First-principles data

Task: estimate the PBEsol result for Co₅CuAl₆ in Cmmm.
Answer: theoretical VBM–CBM gap 0.00 eV

Task: estimate the HSE06 result for La2NiCu in P21/m.
Answer: theoretical VBM–CBM gap 0.00 eV

Task: estimate the HSE06 result for In₇Te in Fm3̄m.
Answer: theoretical VBM–CBM gap 0.00 eV

Task: estimate the r²SCAN result for HfPdPb in F-43m.
Answer: theoretical VBM–CBM gap 0.36 eV

Q: What does evGW@r2SCAN give for BaSb3 in P21/c?
A: The theoretical VBM–CBM gap is 1.00 eV.

Task: estimate the r²SCAN result for Cd4ZnSe5 in I-4 (-3.6% biaxial strain in the (001) plane).
Answer: theoretical VBM–CBM gap 1.08 eV

Task: estimate the LDA result for La₂Ni₃MnGe₄ in P4̄m2.
Answer: theoretical VBM–CBM gap 0.00 eV

Q: What does PBEsol+DMFT give for Mn₃Co₄Al in Cmcm?
A: The theoretical VBM–CBM gap is 0.00 eV.